DFT results

Crystal; Symmetry; System; Method; Calculated smallest direct gap [eV]
Cd1 In1 O4 Sc1; R3m; +0.8% (0001) biaxial strain; AM05; 1.305